* adsorbed CF2 on a bare β-Ga2O3 (010) surface, coverage 0.73 per nm², reacted: split into CF (on Ga and O) and F (on Ga), 1 C-F bond opened: ωB97M-V//r²SCAN+rVV10 (remark: not checked against measurements; the surface is metastable, as it has a lower form; other products may be lower) energy of reactive adsorption from the gas phase, negative for exothermic adsorption -4.34 eV
* initial intermediate in aqueous-phase Si–O bond breaking by HF2⁻ in the SiF3–OSi(OH)F2 cluster model of SiO2, 3 further explicit waters, etchant at 1 mol/L, associative path; at this point: adduct: B3LYP-D4/C-PCM Si(central)–O(leaving) bond length 1.659 Å
* diamond cubic silicon, substitutional vanadium impurity, charge 0, spin 1/2, about D2d symmetry, nucleus: Si with 3 Si at 2.35 Å and 1 V at 2.45 Å, 2.45 Å from the atom with the most spin, mean of 4 alike: r²SCAN on HSE06 geometries (remark: the ground state is unsure; sensitive to the k-mesh; the isotropic part lacks core polarization) ²⁹Si a_iso 65.3 MHz, silicon-29 dipolar hyperfine coupling constant (A∥ − A_iso)/2 6.75 MHz
* (010)-oriented monoclinic HfO2 between two (001)-oriented TiN electrodes with O added at an areal density of 7.5 nm⁻², N atom (bonded to 5 Ti at 1.89 to 2.33 Å and 1 Al at 2.28 Å; bonded to the added Al; 0.3 Å into the electrode from the electrode's outer plane) at Al on N's site (in the electrode's outer plane) in a stack: r²SCAN ΔSCF (remark: atoms' shifts narrowly missed their lab check; one small model of the interface; includes a wider rearrangement of the stack; atoms move off their sites) Fermi-level-referenced N 1s binding energy (calibrated with one measured line) 397.13 eV, N 1s BE shift vs. the mean BE inside the defect-free electrode 0.07 eV
* reaction SiOCl(OH)(g) + e⁻ → SiCl(OH)(g) + O⁻(g): B2GP-PLYP-D3(BJ)//ωB97X-D3(BJ) (remark: not checked against measurements) thermochemical threshold E_th(0 K) 4.16 eV
* wurtzite aluminum nitride, Al vacancy defect paired with a H interstitial, charge -1, spin 1/2, about Cs symmetry, nucleus: Al with 4 N at 1.87 to 1.90 Å, 1.87 Å from the atom with the most spin: PBEsol on HSE06 geometries (remark: the isotropic part lacks core polarization) isotropic component of the aluminum-27 hyperfine interaction -19.6 MHz, ²⁷Al dipolar hyperfine coupling b (A_∥ = a_iso + 2b) 0.97 MHz
* vanadium disilicide (20-21) surface (P6_222), outer planes as cut: VSi2/V/Si2/Si at depths of 0.0/0.6/0.7/1.2 Å: RPBE//rev-vdW-DF2 (remark: not checked against measurements) work function Φ 4.3 eV [expt.: VSi2 (P6222): work function 3.2 eV (298 K)]
* melt-quenched amorphous InGaZnO4 (quench rate 270 K/ps), In atom (bonded to 5 O at 2.02 to 2.24 Å), defect-free, melt-quenched sample 2: LAK on r²SCAN geometries (remark: such values missed their lab check, which had only other elements; a learned potential made the glass) C_Q(¹¹⁵In) 137 MHz
* wurtzite gallium nitride (P6_3mc), O interstitial, M_tot = 1 μ_B at q = -1, M_tot = 0 μ_B at q = -2, metastable state at q = -1: HISS (remark: one charge is never the lowest (negative U); such values missed their lab check) vertical optical emission energy, conduction band to defect, charge -1 before capture 0.55 eV, E_opt (vertical), electron photoionization to the conduction band from charge -2 2.85 eV, E_em for hole capture at q = -2 (vertical, if radiative) 1.20 eV, E_opt (vertical), hole photoionization to the valence band from charge -1 3.51 eV
* α-beryllium oxide, Si interstitial: r2SCAN meta-GGA Bader charge on Si for defect charge state q = +4 3.34 e, Bader charge on Si for defect charge state q = +2 1.77 e, Bader charge on Si for defect charge state q = 0 0.10 e, Bader charge on Si for defect charge state q = -1 -0.52 e, Bader charge on Si for defect charge state q = -2 -1.28 e, Bader charge on Si for defect charge state q = -4 -2.93 e
* isolated neutral N–Ag atom pair, state: lowest found, energy reference: free atoms: scalar-relativistic ωB97M-V (remark: not checked against measurements) interatomic potential at 1.6 Å 0.969 eV, interatomic potential at 1.8 Å -0.686 eV, interatomic potential at 2 Å -1.143 eV
* freestanding Hf0.5Zr0.5O2 membrane with (011) faces and 8 cation layers, derived from the polar oIII polymorph (Pca2_1), polar axis c, Hf and Zr in alternate planes, with 1 × (O²⁻ added on the positive face and O²⁻ taken off on the negative face) per 37 Å² cell: r²SCAN+rVV10 (remark: not checked against measurements; it may have no barrier to the lower form; only metastable) vacuum level step across the film (positive-polarization side minus negative-polarization side) 1.46 eV
* fragmentation of the cyclic adsorbate C(CH3)(SiCl)CHCHCHCH into methyl-Cp and SiCl adspecies on the silicon-terminated (011) facet of PtSi in the b < a < c setting: harmonic transition-state theory on optB88-vdW//rev-vdW-DF2 (remark: the same calculation in rev-vdW-DF2 missed its lab check on barriers; the surface itself rearranges; no saddle, as the path falls straight to the products) log10 k_f(200 °C) in s⁻¹ 6.7, log10 k_f(300 °C) in s⁻¹ 8.0, log10 k_f(400 °C) in s⁻¹ 9.0
* V2AlC (P63/mmc), Cu migration by the interstitial mechanism: RPBE on r²SCAN geometries (remark: not checked against measurements) E_m in the (001) plane 0.63 eV, upper bound on the migration barrier for three-dimensional diffusion 6.82 eV, solution energy at the highest saddle point, relative to bulk Cu 2.69 eV
* isolated neutral Se–Nb atom pair, state: lowest found, energy reference: free atoms: scalar-relativistic Hartree-Fock (remark: not checked against measurements) interatomic potential at 0.7 Å 664.8 eV, interatomic potential at 0.8 Å 410.9 eV, interatomic potential at 0.9 Å 265.5 eV, interatomic potential at 1 Å 174.9 eV, interatomic potential at 1.1 Å 116.4 eV, interatomic potential at 1.2 Å 77.13 eV
* aqueous [Pd(C6H5N3)(H2O)3]²⁺ ion, square planar, singlet, ligand bound by 1 ring N, protonated at ring N; ligand, in any protonation state: benzotriazole: ωB97M-V/SMD//B3LYP-D4 with no outer waters intrinsic atomic orbital partial charge on palladium 1.04 e, intrinsic atomic orbital charge on the benzotriazole ligand 0.33 e, average H2O ligand charge (IAO) 0.21 e, charge of the most positive hydrogen atom in the intrinsic atomic orbital basis 0.454 e
* monoclinic hafnium oxide (P2_1/c), Ti dopant on a Hf site paired with interstitial O, ground-state configuration in each charge state: r2SCAN meta-GGA (remark: not checked against measurements) lowest eigenvalue of the elastic dipole tensor in charge state -2, with the Fermi level at the VBM (positive for lattice expansion) -8.3 eV, middle principal elastic dipole moment at charge -2, Fermi level at VBM (sign convention: positive expands the crystal) -5.6 eV, largest eigenvalue of the defect force-dipole tensor at charge -2, with the Fermi level at the valence band edge (positive when the defect expands the lattice) 4.8 eV
* Ag_i in amorphous TiN, starting positions at the largest voids, after relaxation, mean over sites: PBEsol on r²SCAN geometries (remark: the same calculation in r2SCAN missed its lab check; a learned potential made the glass; the glass settled further at some sites; other atoms move most in some hops; single hops understate the barrier to diffusion) activation energy of the lowest-barrier elementary jump 1.86 eV, E_sol at the TS of the minimum-barrier hop (vs. bulk Ag) 3.53 eV
* copper dialuminide (I4/mcm), S dopant on a Cu site: r2SCAN meta-GGA point-defect relaxation volume from a 192-site supercell calculation 10.4 Å^3, nearest defect atom–Al distance 2.39 Å, off-center displacement of the S defect atom 0.58 Å
* β-phase ZrF4(100) with a single added ZrF4 unit, reaction Zr(NMe2)* + 3 F* → ZrF3(NMe2)(g) at the added Zr atom (originally bonded to 6 F), 1.54 nm² slab cell: ωB97M-V//r²SCAN+rVV10 (remark: not checked against measurements) etch product desorption energy 2.41 eV
* bare W(110), pentakis(dimethylamido)tantalum adsorbed on a full inhibitor layer of acetic acid (bound by AcOH → C2H3O2* + ½ H2; 7.4 per nm²), 1.48 nm² cell: transition-state theory on optB88-vdW//r²SCAN+rVV10 (remark: not checked against measurements; with estimated vibrations) log10 of the molecular desorption rate constant in s⁻¹ at 150 °C 11.0, log10 of the molecular desorption rate constant in s⁻¹ at 250 °C 12.7
* gaseous ZrCl4(CO), name: carbonyltetrachlorozirconium: ωB97X-D3(BJ) Hirshfeld atomic charge of Zr 0.57 e, Hirshfeld charge per Cl atom -0.17 e, q_Hirshfeld(CO) 0.13 e
* gaseous In(OiPr)3⁻, doublet, anion of: triisopropoxoindium: ωB97X-D3(BJ) zero-point vibrational energy 7.972 eV
* the reaction BO* → B* + O* on Al/Sc-terminated Al3Sc(111): harmonic transition-state theory on RPBE//rev-vdW-DF2 (remark: the saddle has no imaginary mode on a rigid slab; the surface itself rearranges) log10 k_f(200 °C) in s⁻¹ 4.6, log10 k_f(300 °C) in s⁻¹ 6.0, log10 k_f(400 °C) in s⁻¹ 7.0